{"compound": "C15 CaNi2 (1 1 1)", "system": "top layer Ni, then Ca and, on the other side, top layer Ca, then 3 Ni", "method": "r²SCAN", "mean surface energy [J/m²]": 1.21, "mean tensile surface stress averaged over directions [N/m]": 2.5}
{"compound": "Co21Ga1.5Hf0.5B6", "space_group": "Fm-3m", "system": "random alloy", "method": "r²SCAN", "energy of formation [eV per atom]": -0.1}
{"compound": "tetragonal DyTiGe", "space_group": "No. 129", "system": "isolated In impurity", "method": "r²SCAN", "remark": "it replaces Ge", "heat of solution at saturation [eV]": 0.46, "change of volume [Å³ per solute atom]": 9.4}
{"compound": "tetragonal Ti2MnCoRh2Ga2 (1 0 1)", "space_group": "No. 115", "system": "top layer half a plane of MnCo, then 2 Ti and, on the other side, top layer half a plane of MnCo, then 2 Ga", "method": "r²SCAN", "mean surface energy [J/m²]": 2.10, "mean tensile surface stress averaged over directions [N/m]": 1.6}
{"compound": "post-perovskite MgGeO3 (0 0 1)", "space_group": "No. 63", "system": "top layer O, then Ge, from the bulk band edges", "method": "r²SCAN", "ionization potential [eV]": 8.3}
{"compound": "rhombohedral Ac2SiI2", "space_group": "No. 166", "method": "HSE", "calculated layer band gap [eV]": 0.85}
{"compound": "Sr4CaO5", "space_group": "I4/m", "system": "O vacancy, site 2b at 0 0 0.5", "method": "HSE", "remark": "further charges may be stable", "transition level above valence band (+2/+1) [eV]": 2.42, "transition level below conduction band (+2/+1) [eV]": 2.47, "transition level above valence band (+1/0) [eV]": 3.90, "transition level below conduction band (+1/0) [eV]": 0.99}
{"compound": "triclinic RbC2N7O6 (1 0 0)", "space_group": "No. 2", "system": "top layer half a plane of O, then O", "method": "r²SCAN", "surface energy [J/m²]": 0.1}
{"compound": "tetragonal Sr2FeReO6 (1 0 0)", "system": "top layer half a plane of O, then half a plane of O and Sr2FeReO2", "method": "r²SCAN", "tensile surface stress averaged over directions [N/m]": 0.6}
{"compound": "cubic GdIr2 (1 1 0)", "space_group": "No. 227", "system": "top layer Ir, then GdIr", "method": "r²SCAN", "work function [eV]": 4.4}
{"compound": "cubic ordered In0.125Ga0.875As", "space_group": "No. 216", "system": "neutral Vac_{In} defect, In-rich growth conditions", "method": "r²SCAN", "defect formation energy [eV]": 3.3}
{"compound": "delta′-SrSiO3", "space_group": "No. 14", "system": "Vac_{Sr} defect, site multiplicity 4, Wyckoff letter e, coordinates 0.22 0.1 0.13", "method": "r2SCAN with HSE06 band edges", "remark": "further charges may be stable", "zero phonon line (electron capture at charge -1) [eV]": 4.31, "relaxation energy (electron capture at charge -1) [eV]": 1.64, "mean phonon energy (electron capture at charge -1) [meV]": 72, "classical barrier to nonradiative capture (electron capture at charge -1) [eV]": 1.08, "emission peak if radiative (electron capture at charge -1) [eV]": 2.66, "emission width at 300 K (electron capture at charge -1) [eV]": 0.86}
{"compound": "Si2Se", "space_group": "Cmcm", "system": "F on Se's site", "method": "r2SCAN+rVV10 with HSE06 band edges", "unpaired electrons (charge 0)": 1, "unpaired electrons (charge -1)": 0.00}
{"compound": "orthorhombic Sc2SeS2", "space_group": "No. 71", "system": "Se_{i} defect, defect formation energy minimized over growth conditions", "method": "r2SCAN with HSE06 band edges", "remark": "further charges may be stable", "formation energy with Fermi level at valence band top (charge +4) [eV]": 0.12, "formation energy with Fermi level at valence band top (charge +3) [eV]": 0.18, "formation energy with Fermi level at valence band top (charge +2) [eV]": 0.47, "formation energy with Fermi level at valence band top (charge +1) [eV]": 0.74, "formation energy with Fermi level at valence band top (charge 0) [eV]": 0.85, "formation energy with Fermi level at valence band top (charge -1) [eV]": 2.77}
{"compound": "MgZn7Se8", "space_group": "F-43m", "system": "Li on Mg's site, in the growth that favours it most", "method": "r2SCAN with HSE06 band edges", "formation energy with Fermi level at valence band top (charge +1) [eV]": 1.15, "formation energy with Fermi level at valence band top (charge 0) [eV]": 1.11, "formation energy with Fermi level at valence band top (charge -1) [eV]": 1.24}
{"compound": "triclinic C10H12FeN6O2PdS4 (1 0 -1)", "space_group": "No. 2", "system": "top layer N (out of CHN), then half a plane of H, half a plane of C, H, C, H (out of CHN), HS and O, from the bulk band edges", "method": "HSE", "electron affinity [eV]": 4.3}
{"compound": "Cr5Al2C3", "space_group": "R-3m", "system": "(01-12) surface, ending in Al over Cr, Cr, C and CrC", "method": "r²SCAN", "surface energy [J/m²]": 1.8}
{"compound": "hexagonal Y3CuGeSe7", "space_group": "No. 173", "system": "Tb_{Y} defect", "method": "r2SCAN with HSE06 band edges", "remark": "4f levels left out", "transition level above valence band (+1/0) [eV]": 0.03, "transition level below conduction band (+1/0) [eV]": 2.04}
{"compound": "monoclinic RbZn4(BO3)3", "space_group": "No. 13", "system": "Dy_{Zn} defect, Wyckoff position 4g (0.21, 0.33, 0.56), chemical potential limit giving the lowest defect formation energy", "method": "r2SCAN with HSE06 band edges", "formation energy with Fermi level at valence band top (charge +1) [eV]": -1.43}
{"compound": "chalcopyrite In0.5Ga0.5Sb (0 0 1)", "system": "top layer half a plane of Sb, then InGa", "method": "r2SCAN+rVV10", "outer atoms move out from slab middle (Sb) [Å]": 0.07}
{"compound": "orthorhombic HfO2", "space_group": "No. 29", "system": "Y_{Hf}-Y_{Hf} pair", "method": "HSE", "remark": "the host may rearrange around Y_Hf–Y_Hf(+2); the host may rearrange around Y_Hf(+1)", "binding energy (positive if they attract) (Fermi level at the host's own trapped hole's level) [eV]": 0.34}
{"compound": "cubic CaAu3Ga (1 1 0)", "space_group": "No. 205", "system": "top layer half a plane of Ca2Ga2, then Au", "method": "r²SCAN", "outer atoms move out from slab middle (Ca) [Å]": -0.23, "outer atoms move out from slab middle (Ga) [Å]": -0.19}
{"compound": "trigonal Sc3As2S (0001)", "space_group": "No. 164", "system": "top layer half a plane of S, then Sc", "method": "r²SCAN", "work function [eV]": 4.2}
{"compound": "hexagonal Ca10Pt7Si3 (0001)", "space_group": "No. 193", "system": "top layer half a plane of Ca, then 3 Pt", "method": "r²SCAN", "work function [eV]": 2.8}